{"formula": "Tl₆WO₁₂", "sg": "R3̄, #148", "case": "+6.75% shear strain between [11-20] and [0001]", "xc": "PBEsol", "median photon energy of the optical transitions [eV]": 3.806, "strain energy E_s [meV atom⁻¹]": 8.964, "τ_shear [GPa]": 3.135}
{"formula": "GeZrO₃", "sg": "Pm3̄m, #221", "xc": "TM", "median photon energy of the optical transitions [eV]": 4.341}
{"formula": "alpha-Ga₂O₃", "sg": "R3̄c, #167", "xc": "PBEsol", "median photon energy of the optical transitions [eV]": 9.382}
{"formula": "NaCdF3", "sg": "R3c", "case": "+2% uniaxial strain along [11-20]", "xc": "r2SCAN", "median photon energy of the optical transitions [eV]": 12.75, "strain energy E_s [meV atom⁻¹]": 0.848, "uniaxial stress σ (positive in tension) [GPa]": 1.096}
{"formula": "AgRbK₂Cl₄", "sg": "P2/m, #10", "xc": "r2SCAN", "median photon energy of the optical transitions [eV]": 10.27}
{"formula": "Cs₂CdAsH", "sg": "P2₁/m, #11", "xc": "mBJ", "median photon energy of the optical transitions [eV]": 4.591}
{"formula": "NaGaTe₂", "sg": "P4̄m2, #115", "case": "+1% biaxial strain in the (001) plane, other dimensions held", "xc": "HSE06+BSE", "median photon energy of the optical transitions [eV]": 3.949}
{"formula": "CsTaF₆", "sg": "R3̄m, #166", "xc": "PBEsol", "median photon energy of the optical transitions [eV]": 12.53}
{"formula": "AgH₄WNS₄", "sg": "I4̄, #82", "xc": "mBJ", "median photon energy of the optical transitions [eV]": 5.468}
{"formula": "SO3", "sg": "P21/c", "case": "+3% biaxial strain in the (001) plane", "xc": "r2SCAN+D3(BJ)", "median photon energy of the optical transitions [eV]": 11.55, "strain energy E_s [meV atom⁻¹]": 2.237, "mean in-plane stress σ_∥ (positive = tensile) [GPa]": 1.347}
{"formula": "LiAlTiSe₄", "sg": "I4̄, #82", "xc": "r2SCAN", "median photon energy of the optical transitions [eV]": 4.392}
{"formula": "CdGa₂Te₄", "sg": "P4̄2m, #111", "xc": "r2SCAN", "median photon energy of the optical transitions [eV]": 4.194}
{"formula": "InAl4As4Sb", "sg": "I-4m2", "case": "at 8 GPa", "xc": "PBEsol", "median photon energy of the optical transitions [eV]": 4.203}
{"formula": "cubic K₂ReCl₆", "xc": "evGW@r2SCAN", "remark": "not the ground state", "median photon energy of the optical transitions [eV]": 12.64}
{"formula": "Sc₃AlIn₂F₁₄", "sg": "Imm2, #44", "xc": "PBEsol", "median photon energy of the optical transitions [eV]": 8.198, "hole effective mass (harmonic mean over directions) [m₀]": 2.823}
{"formula": "KAuSe₂O₈", "sg": "P1̄, #2", "xc": "r2SCAN", "median photon energy of the optical transitions [eV]": 7.767}
{"formula": "Pb₂Sn₂STe₃", "sg": "P4mm, #99", "xc": "LDA", "median photon energy of the optical transitions [eV]": 1.729}
{"formula": "MgCdTe₂", "sg": "Amm2, #38", "case": "+1% uniaxial strain along [010]", "xc": "SOGGA", "median photon energy of the optical transitions [eV]": 4.407, "strain energy E_s [meV atom⁻¹]": 0.198, "uniaxial stress σ (positive in tension) [GPa]": 0.234}
{"formula": "NaHSe", "sg": "Ama2, #40", "xc": "HSE06+D3(BJ)", "median photon energy of the optical transitions [eV]": 7.676}
{"formula": "CdI2-type SiS₂", "sg": "P3̄m1, #164", "xc": "r2SCAN+D3(BJ)", "median photon energy of the optical transitions [eV]": 6.904, "ΔE relative to I4/mcm [meV atom⁻¹]": 82.65}
{"formula": "Na₂HF", "sg": "P4/mmm, #123", "xc": "HSE06+BSE", "median photon energy of the optical transitions [eV]": 5.186}
{"formula": "Li3AsO4", "sg": "P-43n", "case": "+3% biaxial strain in the (001) plane, other dimensions held", "xc": "LAK", "median photon energy of the optical transitions [eV]": 11.17}
{"formula": "Ca2MgO2I2", "sg": "C2/m", "xc": "HSE06+BSE", "median photon energy of the optical transitions [eV]": 6.307}
{"formula": "NiN₄H₆O₄", "sg": "C2/m, #12", "case": "at 2 GPa", "xc": "rev-vdW-DF2", "median photon energy of the optical transitions [eV]": 5.245}